compound	space group	system	functional	remark	energy of formation [eV/atom]
lithium manganate(V)	Pmn2₁	-	r²SCAN	-	-2.1
Y₄Cd₄AlGa₃	Imm2	-	BEEF-vdW	doubtful: it includes the strain energy of another functional's geometry	-0.4
Ti₂CoNi	Amm2	-	r²SCAN	-	-0.3
Mo2W2PdPt7	Pmm2	-	r²SCAN	-	-0.3
Al₃BAs₄	Cm	-	r²SCAN	-	-0.4
Nb₅Te	Cmmm	-	HSE06	doubtful: it includes the strain energy of another functional's geometry	-0.2
Ti₂Cu₃Si	P6₃/mmc	-	PBEsol	-	-0.4
Zn₃Sn₅O₈	P4mm	-	r²SCAN	doubtful: it includes the strain energy of another functional's geometry	-1.3
SrNi₄O₈	R3̄m	-	WC	-	-1.3
Sb₂SSe₂	R3m	2D slab, 1-layer	r2SCAN+D3(BJ)	-	-0.2
CoCu	P4/nmm	-	MACE-MPA-0 (machine-learned potential)	-	0.1
NbRhNi	Amm2	-	r2SCAN+rVV10	-	-0.4
SrCoRh₄P₂	Immm	-	PBEsol	-	-0.7
V₄W₃Mn	P4/mmm	-	PET-OMat-S (machine-learned potential)	-	-0.1
Al3In2P2Sb3	Imm2	-	PET-OMat-S (machine-learned potential)	-	-0.2
TaMoS₄	Pc	-	r2SCAN+SOC	doubtful: it includes the strain energy of another functional's geometry	-1.1
ZrGe₃S₂Se₆	P1	-	r2SCAN+D3(BJ)	doubtful: it includes the strain energy of another functional's geometry	-0.5
ordered Mg₀.₅Cd₁.₅Ge	Pn3̄m	-	r²SCAN	-	0.0
ordered Zn₀.₅Hg₀.₅Se	Cm	-	HSE06	-	-0.6
Fe₃Co₂Pt₇Ni₂	P4/mmm	-	vdW-DF-cx	doubtful: it includes the strain energy of another functional's geometry	-0.1
Ta7Mo	Cmmm	-	HSE06	doubtful: it includes the strain energy of another functional's geometry	-0.1
Si₂Ge	P4₃2₁2	-	LDA	doubtful: it includes the strain energy of another functional's geometry	0.1
ZrV₃C₄	R3̄m	-	r2SCAN+SOC	doubtful: it includes the strain energy of another functional's geometry	-0.6
HfZr₃Mo₂Ge₄	Amm2	-	r²SCAN	-	-0.7
KAuTe₂	P4/mbm	-	r²SCAN	-	-0.6
BaSrZn₄AlSn₃	I2₁2₁2₁	-	optB88-vdW	doubtful: it includes the strain energy of another functional's geometry	-0.4
scandium monosilicide	Pnma	-	PET-MAD-S 1.6 (machine-learned potential)	-	-0.9
La₃RhNi₂Sn₃	P6̄2m	-	r²SCAN	-	-0.7
HBiSe₂O₆	Cmc2₁	-	rVV10	-	-1.0
Ir₄Pt₅	I4/mmm	-	r²SCAN	-	0.1
B₅P₂AsSb₂	Imm2	-	optB86b-vdW	doubtful: it includes the strain energy of another functional's geometry	0.1
MgSc₃In	Cmcm	-	PET-MAD-S 1.6 (machine-learned potential)	-	-0.3